{"formula": "amorphous SiO2 surface with an OH density of 4.1 nm⁻²", "case": "reaction O-SiH2(NEt2)* → O-SiH3* + EtN=CHMe (β-hydride elimination; following O-H* + SiH2(NEt2)2 → O-SiH2(NEt2)* + HNEt2; the grafted Si is bonded to one O of the surface), cell cross-section 1.45 nm² parallel to the surface", "xc": "r2SCAN+rVV10", "remark": "one patch of a glass that a learned potential made", "Bader atomic charge Q(Si) of the reacting atom in the transition-state structure [e]": 2.96, "Bader atomic charge Q(C) of the reacting atom in the transition-state structure [e]": 0.46, "Bader atomic charge Q(N) of the reacting atom in the transition-state structure [e]": -1.31, "Bader atomic charge Q(H) of the reacting atom in the transition-state structure [e]": -0.45}
{"formula": "β-Si3N4(0001) with 6.0 Si-H and 6.0 NH per nm²", "case": "etch step (*N)2(*NH)SiH + HF(g) + H2O(g) → (*N)2(*NH)SiF + H2(g) + H2O(g) (HF replacing H, with H2O as the proton's relay), simulation cell with a 1.50 nm² cross-section parallel to the surface", "xc": "r2SCAN+rVV10", "qTS(Si) of the reacting atom (Bader) [e]": 3.19, "qTS(F) of the reacting atom (Bader) [e]": -0.86, "qTS(O) of the reacting atom (Bader) [e]": -1.16}